{"compound": "TaNi6Sn", "space_group": "P4/mmm, #123", "system": "with the lattice vectors of TaPt6Sn", "method": "r2SCAN meta-GGA", "mean nearest-neighbour (NN) spacing [Å]": 2.697, "average distance from the Ni site to its 12 nearest neighbors [Å]": 2.835}
{"compound": "Ni2Sn3", "space_group": "P-3m1, #164", "method": "MACE-MPA-0 (machine-learned potential)", "lowest Γ-point phonon frequency excluding acoustic modes (imaginary reported as negative) [1/cm]": 56.19}
{"compound": "cotunnite hafnium(IV) oxide", "space_group": "Pnma, #62", "system": "under uniaxial strain of -3% in the [010] direction", "method": "GLLB-SC", "calculated band gap E_g [eV]": 5.54, "measured": "unstrained HfO2 (amorphous): band gap = 5.7 eV (electron energy loss spectroscopy)"}
{"compound": "In2Ga5P6Sb", "space_group": "R3m, #160", "method": "HSE06 hybrid DFT", "electron effective mass [mₑ]": 0.11}